{"formula": "Pt grown on Pt(111) by thermal MeCpPtMe3/N2H4 ALD", "case": "doses: 10 Pa for 2 s then 100 Pa for 10 s, with 5 s purges", "xc": "a mean-field microkinetic model on r2SCAN+rVV10//rev-vdW-DF2 (worse than guessing on published processes)", "remark": "this model missed its lab check; the model has no sink for the precursor's carbon, so any that stays limits growth; the window has gaps", "lowest temperature of the ALD window (scanned from 50 to 400 °C) [°C]": 300}
{"formula": "amorphous InGaO_x (In/Ga = 1/2)", "case": "O atom (neighbours Ga at 1.85 Å (which has 4 O), In at 2.17 Å (6 O), Ga at 2.21 Å (5 O), In at 2.28 Å (6 O); 3.78 Å from the defect) at an O vacancy holding one H (charge +1; as H on metal; the missing O was bonded to 3 Ga; nearest metals Ga at 1.9 Å, Ga at 2.3 Å, Ga at 2.7 Å, Ga at 2.9 Å and Ga at 2.9 Å)", "xc": "LAK ΔSCF on r2SCAN geometries", "remark": "not checked against measurements; a learned potential made the glass; without the cell's charged background, about 0.2 eV higher per unit of positive charge", "core-level O 1s binding-energy shift (relative to its element's mean in the defect-free film) [eV]": -0.14}
{"formula": "N_O near the SiO2/GaN polar-face interfaces", "case": "SiO2/GaN interface #2 (N-polar, (000-1)), 6.0 Å on the amorphous SiO2 side, bonded to 2 Si", "xc": "HISS", "remark": "one site in one model; the same calculation in HSE06 missed its lab check", "effective correlation energy U (charge 0) [eV]": 2.55}
{"formula": "anatase TiO2", "sg": "I41/amd", "case": "F on O's site next to N on O's site, charge +1, spin 1/2, about Cs symmetry, nucleus: N with 3 Ti at 2.00 to 2.05 Å, part of the defect and with the most spin", "xc": "DD-PBE0 on HSE06 geometries", "remark": "this charge is never the stable one", "isotropic ¹⁴N hyperfine coupling a [MHz]": 18.2, "axial ¹⁴N hyperfine coupling b (A∥ = a + 2b) [MHz]": 35.9, "quadrupole coupling eQVzz/h of ¹⁴N [MHz]": 5.64, "net spin on the atom (in its Voronoi cell) [electrons]": 0.832}
{"formula": "reaction Ti(N(CH3)2)2Cl2* + SiH3* → Ti(N(CH3)2)2Cl* + SiH3Cl* on Si-terminated C49-TiSi2(021) (axes a < c < b)", "xc": "rev-vdW-DF2", "Ti-Cl distance in the transition state (breaking bond) [Å]": 4.18, "Cl-Si distance in the transition state (forming bond) [Å]": 2.53, "magnitude of the transition state's imaginary frequency (rigid slab) [cm-1]": 128, "net Bader charge on the adsorbate in the transition state [e]": -0.95, "zero-point correction to the forward barrier [eV]": -0.01}
{"formula": "the reaction Si3H8* → SiH3SiH2SiH2* + H* on Ru/Si-terminated CsCl-type RuSi(110) precovered with 3.1 PF3 per nm²", "case": "0.97 nm² cell", "xc": "RPBE//rev-vdW-DF2", "energy of the transition state relative to the gas-phase reactant [eV]": 0.04, "energy of the transition state less that on the clean surface, both relative to the gas [eV]": 1.62}
{"formula": "gaseous AsMe2(OSiMe3)", "case": "name: dimethyl(trimethylsiloxy)arsine", "xc": "r2SCAN-D4//ωB97X-D3(BJ)", "remark": "not checked against measurements; the ion is at best metastable", "adiabatic electron affinity (the anion is in loosely held pieces) [eV]": -0.16, "anion vertical detachment energy (the anion is in loosely held pieces) [eV]": 1.89}
{"formula": "ZrHfO4", "sg": "P-1, No. 2", "case": "Cr at an interstitial site, alloy with ordered site occupancies", "xc": "r2SCAN with HSE06 band edges", "remark": "a lower state may be missing; less sure for a partly filled d or f shell; a charge may not be stable; the carriers may be the host's own; the host's gap may be too narrow", "transition level above valence band (-1/-3) [eV]": 5.31, "transition level below conduction band (-1/-3) [eV]": 0.07}
{"formula": "wurtzite ZnO", "sg": "P63mc, No. 186", "case": "Li replacing Zn paired with a Zn monovacancy, charge -1, spin 1, about C1 symmetry, nucleus: Zn with 4 O at 1.94 to 2.00 Å, 5.33 Å from the atom with the most spin", "xc": "DD-PBE0 on HSE06 geometries", "quadrupole coupling eQVzz/h of ⁶⁷Zn [MHz]": 16.7, "net spin on the atom (in its Voronoi cell) [electrons]": 0.005}
{"formula": "wurtzite AlN", "case": "Be replacing Al paired with Y replacing Al, global-minimum configuration found for each charge state", "xc": "r2SCAN", "remark": "not checked against measurements", "lowest principal value of the elastic dipole (positive if it expands the crystal) (charge -1, Fermi level at the valence band top) [eV]": 0.5, "middle principal value of the elastic dipole (positive if it expands the crystal) (charge -1, Fermi level at the valence band top) [eV]": 16.9, "highest principal value of the elastic dipole (positive if it expands the crystal) (charge -1, Fermi level at the valence band top) [eV]": 18.8}
{"formula": "aminated (001) surface of monoclinic HfO2 with 3.8 bridging NH2 and 3.8 bridging OH groups per nm²", "case": "Cl atom (bonded to Cl, and to N and Hf of the surface) of intact adsorbed Cl2, 0.95 nm⁻² coverage", "xc": "r2SCAN ΔSCF on r2SCAN+rVV10 geometries", "remark": "not checked against measurements; the surface is metastable, as it has a lower form; at best metastable, as a reacted form is lower; a bond of the surface opens", "initial-state part of the Cl 2p3/2 shift (relative to Cl bonded to Cl in gaseous Cl2) [eV]": -1.23}
{"formula": "Cu2O", "sg": "Pn-3m, No. 224", "case": "Zn replacing Cu paired with a Cu monovacancy, charge 0, atom: O with 3 Cu at 1.86 to 1.87 Å and 1 Zn at 2.02 Å, 1.6 Å from the defect", "xc": "HSE06 ΔSCF on r2SCAN geometries", "remark": "such values missed their lab check", "core-level O 1s binding-energy shift (relative to the perfect crystal) [eV]": -0.32}
{"formula": "zinc-blende InP", "case": "Cu replacing In, total magnetic moment 1 μB for q = -1 and 0 μB for q = -2", "xc": "HSE06 + one-dimensional multiphonon theory", "remark": "from an extrapolated curve; other routes probably dominate; such values missed their lab check badly, and real capture can be far faster", "direct multiphonon capture cross-section at 300 K (hole capture at charge -2) [cm²]": 3.9e-20, "direct multiphonon capture cross-section at 150 K (hole capture at charge -2) [cm²]": 4.9e-22, "direct multiphonon capture cross-section at 450 K (hole capture at charge -2) [cm²]": 9.9e-19, "direct multiphonon capture coefficient at 300 K (hole capture at charge -2) [cm³/s]": 5.5e-13, "activation energy of the capture cross-section near 300 K (hole capture at charge -2) [eV]": 0.20}
{"formula": "reaction Zr(cyclo[CCHCHCHCH])Cl3* → ZrCl3* + cyclo[CCHCHCHCH]* on Al-terminated D023-ZrAl3(110)", "xc": "harmonic transition-state theory on optB88-vdW//rev-vdW-DF2", "remark": "the same calculation in rev-vdW-DF2 missed its lab check on barriers", "log10 of the forward rate constant in s⁻¹ (200 °C)": 0.0, "log10 of the forward rate constant in s⁻¹ (300 °C)": 2.6, "log10 of the forward rate constant in s⁻¹ (400 °C)": 4.4, "log10 of the backward rate constant in s⁻¹ (300 °C, per site at unit coverages)": 9.3}
{"formula": "amorphous SiO2 with 2.1 OSiMe3 and 2.1 OH per nm²", "case": "C atom (in C5H9N2, which has no bond to the surface; bonded to H and 2 N) of reacted 1,3-dimethylimidazol-2-ylidene (turned into C5H9N2 (with H from the slab, with no bond to the surface)), coverage 0.69 per nm²", "xc": "PBEsol ΔSCF on r2SCAN+rVV10 geometries", "remark": "its lab check passed, but had no case like this; one small patch, and a learned potential made the glass; the surface is metastable, as it has a lower form; other products may be lower", "core-level C 1s binding energy (from the vacuum level of the adsorbate-free surface, calibrated to one measured line) [eV]": 292.20}
{"formula": "(100) surface of HfF4", "case": "ligand transfer F* + SiCl(CH3)3 → Cl* + SiF(CH3)3, which hands Cl to a top Hf atom (originally bonded to 6 F), 1.52 nm² surface cell", "xc": "ωB97M-V//r2SCAN+rVV10", "remark": "r2SCAN+rVV10 missed its lab check on barriers; a more strongly bound state lies off this path", "overall barrier (largest rise from any state to a later one, desorption included) [eV]": 1.05}